Formula; Space group; Method; Result
Ir2RhCoLa6; R3; r2SCAN; "La 5d electron count per atom (filled states) 2.1; band center ε_5d − EF of occupied La states -2.07 eV; La 4f electron count per atom (filled states) 0.2; band center ε_4f − EF of occupied La states -1.90 eV; Co 3d electron count per atom (filled states) 8.0; band center ε_3d − EF of occupied Co states -1.27 eV"
YGaSn; P3m1; r2SCAN; "Sn 5s electron count per atom (filled states) 1.2; band center ε_5s − EF of occupied Sn states -8.37 eV; Sn 5p electron count per atom (filled states) 2.8; band center ε_5p − EF of occupied Sn states -3.43 eV"
glycine silver nitrate; P21; r2SCAN+rVV10; "Ag 4d electron count per atom (filled states) 9.9; mean energy of the filled silver 4d states measured from the valence band edge -2.06 eV; C 2p electron count per atom (filled states) 2.3; mean energy of the filled carbon 2p states measured from the valence band edge -6.45 eV; O 2p electron count per atom (filled states) 4.6; mean energy of the filled oxygen 2p states measured from the valence band edge -4.05 eV"
Sn2In3Sr2; C2/m; r2SCAN; "In 5s electron count per atom (filled states) 1.3; band center ε_5s − EF of occupied In states -5.28 eV; In 5p electron count per atom (filled states) 2.2; band center ε_5p − EF of occupied In states -2.78 eV; Sn 5s electron count per atom (filled states) 1.5; band center ε_5s − EF of occupied Sn states -7.19 eV"
SnRuU; P-62m; r2SCAN; "U 6d electron count per atom (filled states) 2.8; band center ε_6d − EF of occupied U states -2.62 eV; U 5f electron count per atom (filled states) 2.9; band center ε_5f − EF of occupied U states -0.88 eV; Ru 4d electron count per atom (filled states) 7.3; band center ε_4d − EF of occupied Ru states -2.24 eV"
MnCoTe; F-43m; r2SCAN; "Co 3d electron count per atom (filled states) 8.1; band center ε_3d − EF of occupied Co states -1.65 eV; Mn 3d electron count per atom (filled states) 5.6; band center ε_3d − EF of occupied Mn states -2.79 eV; Te 5s electron count per atom (filled states) 1.7; band center ε_5s − EF of occupied Te states -13.05 eV"
ordered W0.5Mo0.5Te1.5Se0.5; P-6m2; r2SCAN+rVV10; "W 5d electron count per atom (filled states) 5.2; mean energy of the filled tungsten 5d states measured from the valence band edge -2.45 eV; Mo 4d electron count per atom (filled states) 5.3; mean energy of the filled molybdenum 4d states measured from the valence band edge -2.80 eV; Te 5s electron count per atom (filled states) 1.8; mean energy of the filled tellurium 5s states measured from the valence band edge -11.40 eV"
KPbRhCl6; P-31c; r2SCAN+rVV10; "K 3p electron count per atom (filled states) 6.0; mean energy of the filled potassium 3p states measured from the valence band edge -12.35 eV; Pb 6s electron count per atom (filled states) 2.0; mean energy of the filled lead 6s states measured from the valence band edge -6.50 eV; Pb 6p electron count per atom (filled states) 1.2; Rh 4d electron count per atom (filled states) 7.6"
Rh8SbTe2; Immm; r2SCAN; "Te 5s electron count per atom (filled states) 1.6; band center ε_5s − EF of occupied Te states -13.35 eV; Te 5p electron count per atom (filled states) 3.8; band center ε_5p − EF of occupied Te states -5.60 eV"
Heusler Pd2YSb; -; r2SCAN; "Y 4d electron count per atom (filled states) 2.1; band center ε_4d − EF of occupied Y states -3.19 eV; Pd 4d electron count per atom (filled states) 9.4; band center ε_4d − EF of occupied Pd states -3.28 eV; Sb 5s electron count per atom (filled states) 1.5; band center ε_5s − EF of occupied Sb states -10.21 eV"
Ga2Au2AgCu2; C2/m; r2SCAN; "Ga 4s electron count per atom (filled states) 1.3; band center ε_4s − EF of occupied Ga states -6.92 eV; Ga 4p electron count per atom (filled states) 2.6; band center ε_4p − EF of occupied Ga states -4.26 eV"
InRh4Sr2Ge3; P-4m2; r2SCAN; "Ge 4s electron count per atom (filled states) 1.5; band center ε_4s − EF of occupied Ge states -9.14 eV; Ge 4p electron count per atom (filled states) 2.9; band center ε_4p − EF of occupied Ge states -3.43 eV"
CrBa2O5; I4mm; r2SCAN; "Ba 5p electron count per atom (filled states) 5.9; mean energy of the filled barium 5p states measured from the valence band edge -10.84 eV; Cr 3d electron count per atom (filled states) 3.9; mean energy of the filled chromium 3d states measured from the valence band edge -4.21 eV; O 2p electron count per atom (filled states) 4.9; mean energy of the filled oxygen 2p states measured from the valence band edge -2.28 eV"
C12H11Br2NO2; P-1; r2SCAN+rVV10; "C 2p electron count per atom (filled states) 2.6; mean energy of the filled carbon 2p states measured from the valence band edge -5.73 eV; H 1s electron count per atom (filled states) 0.7; mean energy of the filled hydrogen 1s states measured from the valence band edge -5.96 eV; O 2p electron count per atom (filled states) 4.3; mean energy of the filled oxygen 2p states measured from the valence band edge -4.82 eV"
Zn5PtPd4; P4/mmm; r2SCAN; "Pd 4d electron count per atom (filled states) 9.6; band center ε_4d − EF of occupied Pd states -3.33 eV; Pt 5d electron count per atom (filled states) 9.3; band center ε_5d − EF of occupied Pt states -3.55 eV; Zn 3d electron count per atom (filled states) 10; band center ε_3d − EF of occupied Zn states -7.50 eV"
RbHIF7; P-1; r2SCAN; "Rb 4p electron count per atom (filled states) 6.0; mean energy of the filled rubidium 4p states measured from the valence band edge -7.14 eV; H 1s electron count per atom (filled states) 0.3; mean energy of the filled hydrogen 1s states measured from the valence band edge -5.47 eV; I 5p electron count per atom (filled states) 1.8; mean energy of the filled iodine 5p states measured from the valence band edge -6.06 eV"